According to PW6B95-D3(BJ)//ωB97X-D3(BJ), the encounter complex for gas-phase conversion of WH₂Br₃ and BH₃ into WH₃Br₂ and BH₂Br by ligand exchange (spin-1/2 state) (remark: not checked against measurements; strong spin-orbit coupling is left out) has a relative enthalpy ΔH at 298 K (isolated reactants taken as zero) of -131.1 kJ/mol.
According to r²SCAN+rVV10, a top Pd atom (originally bonded to 4 Cl) carrying 1 hfac (the surface has 1 Cl fewer) on (110) facet of α-PdCl₂ (surface unit cell of 1.55 nm²) has a Bader charge on Pd of 0.82 e, an overall QTAIM (Bader) charge of the ligands of -0.38 e, an outward relaxation of the Pd atom of 0.21 Å, a shortest bond length between the Pd atom and the surface of 2.31 Å and a number of remaining Pd–surface bonds of 3.
According to r²SCAN on HSE06 geometries, Os on Ge's site in rutile GeO2 in P42/mnm (charge +1, spin 3/2, about D2h symmetry, nucleus: O with 3 Ge at 1.88 to 1.91 Å, 3.45 Å from the atom with the most spin, mean of 4 alike) (remark: the ground state is unsure) has a nuclear quadrupole coupling constant of ¹⁷O of 8.00 MHz and a ∫(ρ↑ − ρ↓) dV over the atom's Voronoi cell of 0.012 electrons.
According to r²SCAN with half a core hole, an O atom (neighbours Zn at 1.84 Å (which has 3 O), Ga at 1.86 Å (4 O), Zn at 2.00 Å (4 O)) in low-density a-InGaZnO₄ (ρ = 4.75 g/cm³) (defect-free, melt-quenched sample 8, broadened by 1 eV, energy scale aligned to the experimental peak of ZnO) (remark: such values missed their lab check; a learned potential made the glass) has an O K-edge absorption threshold (taken at a cross-section of 0.25 Mb) of 532.08 eV, a centre of gravity of the oxygen K-edge X-ray absorption spectrum over 528–548 eV of 538.85 eV, a position of the 1st of 3 absorption peaks at the O K edge of 534.7 eV, an O K-edge XAS peak position (peak 2 of 3) of 538.9 eV and an O K-edge absorption peak energy (3rd of 3 peaks) of 546.8 eV.
At the r²SCAN level, an O vacancy with added Cl near the interface of amorphous La2O3 on amorphous SiO2 (1.8 Å into the amorphous La2O3 from interface 1) (remark: one site in one model; shallow levels aren't counted; includes a wider rearrangement of the stack) shows an equilibrium trap charge state with EF at Ev of a-La₂O₃ of 1 e and a defect charge state with the Fermi level at the conduction band edge of amorphous La₂O₃ of 0.00 e.
At the r²SCAN+rVV10 level, a neutral Ge atom on Ga's site in clean GaP(110) (1.25 nm² cell) (remark: this method missed its lab check) shows a ΔE_seg from layer 6 to the surface layer, negative when the atom prefers the surface layer of -1.01 eV, a segregation energy from the 6th to the 2nd atomic layer, negative if favorable of -0.41 eV, a 6th-to-3rd-layer segregation energy, negative when segregation is favoured of -0.30 eV and an energy of the atom in the fourth layer relative to the sixth layer of -0.18 eV.
According to HSE, an added F atom (bonded to 1 Si at 1.61 Å; 0.7 Å into the amorphous SiO2 from the Si0.75Ge0.25/SiO2 interface at the channel's lower face) at a Si dangling bond (backed by two Ge and one Si) with added F (charge 0; at the Si0.75Ge0.25/SiO2 interface at the channel's lower face) in a stack of HfO2/SiO2 on Si0.75Ge0.25(001) strained to Si (remark: one small model of the interface; the alloy is an ordered stand-in) has a net charge on F from ground-state IAO population analysis of -0.53 e.
At the HSE level, substitutional C on the B site complexed with substitutional C on the B site in c-BN (energetically preferred configuration in each charge state) (remark: the pair may not be bound; not checked against measurements) shows a charge-state transition level (2+/+) referenced to the VBM of 4.00 eV, a linear pressure coefficient of ε(+2/+1) − E_VBM of 12 meV/GPa and a linear pressure coefficient of E_CBM − ε(+2/+1) of -8 meV/GPa.
According to transition-state theory on rev-vdW-DF2//r²SCAN+rVV10, the reaction O-Mn(iPr-amd)* + H2S → O-Mn(SH)* + HiPr-amd (co-reactant's ligand exchange; following O-H* + Mn(iPr-amd)2 → O-Mn(iPr-amd)* + HiPr-amd; the grafted Mn is bonded to one O and one OH of the surface; iPr-amd = N,N'-diisopropylacetamidinato) on α-cristobalite SiO₂(101) terminated by 4.9 non-geminal single silanol groups per nm² (surface cell area 1.63 nm²) (remark: r2SCAN+rVV10 missed its lab check on barriers; a barrierless path may exist; a lower path may exist; the products lie above the transition state) has a common logarithm of the barrier-crossing frequency per free site, in s⁻¹, from the gas at 1 Torr and 100 °C of 4.5, a common logarithm of the barrier-crossing frequency per free site, in s⁻¹, from the gas at 1 Torr and 200 °C of 3.9, a common logarithm of the barrier-crossing frequency per free site, in s⁻¹, from the gas at 1 Torr and 300 °C of 3.6, a common logarithm of the barrier-crossing frequency per free site, in s⁻¹, from the gas at 1 Torr and 400 °C of 3.4, a lg(k/s⁻¹), adsorbed state → TS, at 100 °C of 9.8 and a lg(k/s⁻¹), adsorbed state → TS, at 200 °C of 10.3.
According to r²SCAN, substitutional Li on the Ga site complexed with substitutional Si on the Ga site in wurtzite GaN (charge 0, Cs symmetry, local vibrational mode: the 3rd highest of 11) (remark: may lie within the host's longitudinal optical band) has a ²⁸Si→³⁰Si isotope shift of the harmonic frequency for the defect's Si atom of -5.5 cm⁻¹.
According to transition-state theory on rev-vdW-DF2//r²SCAN+rVV10, the etch step (*C)2(*CH)CH + NF2(g) → (*C)2(*CH)C• + NHF2(g) (NF2• taking H) on diamond(100)-(2×1), with one H on each dimer atom (1.01 nm² cell) (remark: r2SCAN+rVV10 missed its lab check on barriers; semilocal DFT tends to lower or remove radicals' barriers; the products lie above the transition state) has a log10 of the elementary-step rate per free surface site in s⁻¹ from the gas at p = 1 Torr and T = 25 °C of -10.3, a log10 of the elementary-step rate per free surface site in s⁻¹ from the gas at p = 1 Torr and T = 250 °C of -4.9, a log10 of the elementary-step rate per free surface site in s⁻¹ from the gas at p = 1 Torr and T = 600 °C of -1.8 and a log₁₀[k(25 °C)/s⁻¹] for reaction from the adsorbed complex of -2.0.
According to r²SCAN-D4/SMD//B3LYP-D4, the aqueous Ga(OH)₂(H₂O)-NHGa(OH)₂(H₂O) + F⁻ reaction (Ga–N cleavage, GaN cluster model) (3 extra explicit H2O, [etchant] = 1 M, incoming ligand coordinates to the metal first) (remark: this method missed its lab check; includes the metal's uptake of water; the metal may hold too few waters; forms with a further bridge, which can be much lower, were left out) has a ΔG‡(TS1) vs. separated reactants (Ga–F formation, 25 °C) of 7.7 kJ/mol.
At the transition-state theory with Eckart tunneling on r²SCAN-D4//ωB97X-D3(BJ) level, the bimolecular gas-phase abstraction step CH₃ + Ti(CH₃)Cl₃ → CH₃Cl + Ti(CH₃)Cl₂ (remark: not checked against measurements) shows a log10 k at 100 °C (high-pressure limit, k in cm³ molecule⁻¹ s⁻¹) of -21.8, a log10 k at 200 °C (high-pressure limit, k in cm³ molecule⁻¹ s⁻¹) of -19.0, a log10 k at 300 °C (high-pressure limit, k in cm³ molecule⁻¹ s⁻¹) of -17.3 and a log10 k at 400 °C (high-pressure limit, k in cm³ molecule⁻¹ s⁻¹) of -16.2.
According to DD-r²SCAN, substitutional Ga on the Al site complexed with the N vacancy in wurtzite AlN (total magnetic moment 0 μB for q = +3 and 1 μB for q = +2) has a charge-state transition level (3+/2+) referenced to the VBM of 1.28 eV and a charge-state transition level (3+/2+) under the CBM of 5.37 eV.
According to TASK on r²SCAN geometries, InGaZnO₄:Ta (R3m) at a doping concentration of 4.9×10²⁰ cm⁻³ (4% of In replaced) (Ga and Zn on separate crystal planes, periodically arranged neutral dopants, cell fixed to the undoped r2SCAN one, spin-orbit interaction omitted) (remark: not checked against measurements) has an unfolded spectral weight at the Fermi wave vector kF of 70 %, a Ta character of the band at the Fermi surface of 19 % and a pre-doping band weight on the replaced atom at EF of 1.1 %.
At the ωB97M-V/SMD//B3LYP-D4 level, H₃PO₄-promoted aqueous hydrolysis of the Si–H bond in a Si(SiH₃)₂(OH)-H cluster representing silicon (3 additional explicit water molecules, 1 M etchant, associative mechanism) (remark: this method missed its lab check) shows a product complex (PC) electronic energy relative to infinitely separated reactants of -86.9 kJ/mol.